Computed values

r²SCAN on HSE06 geometries run on 4H-SiC (P63mc), interstitial O, 4H polytype, charge +1, spin 1/2, about Cs symmetry finished: net spin on all the C atoms = 0.88 electrons, net spin on all the O atoms = 0.05 electrons, net spin on all the Si atoms = 0.07 electrons
PBEsol on HSE06 geometries run on α-quartz silicon dioxide (P3_221), defect pair of the H interstitial and C at the Si position (H_i–C_Si), 0 charge state, S = 1/2, symmetry close to C1 (remark: this charge is never the stable one) finished: net spin on all the C atoms = 0.63 electrons, net spin on all the H atoms = 0.01 electrons, net spin on all the O atoms = 0.33 electrons, net spin on all the Si atoms = 0.03 electrons
hybrid DFT (HSE06) run on beta-silicon nitride, defect pair of P at the Si position and C at the N position (P_Si–C_N), charge state -1, total spin 1/2, N site with CN = 3 (avg. N–Si 1.74 Å), point group ≈ Cs (remark: this charge is never the stable one) finished: net spin on all the C atoms = 0.02 electrons, net spin on all the N atoms = 0.42 electrons, net spin on all the P atoms = 0.40 electrons, net spin on all the Si atoms = 0.16 electrons
r²SCAN on HSE06 geometries run on cubic C (carbon) (Fd-3m), F at a substitutional site (F_C), defect charge +2, electron spin 1/2, point symmetry close to C_3v finished: net spin on all the C atoms = 0.93 electrons, net spin on all the F atoms = 0.07 electrons
DD-PBE0 on HSE06 geometries run on Si (silicon), defect pair of N at a substitutional site and C at a substitutional site (N_Si–C_Si), defect charge 0, electron spin 1/2, point symmetry close to C_3v (remark: sensitive to the k-mesh) finished: net spin on all the C atoms = 0.41 electrons, net spin on all the N atoms = 0.01 electrons, net spin on all the Si atoms = 0.59 electrons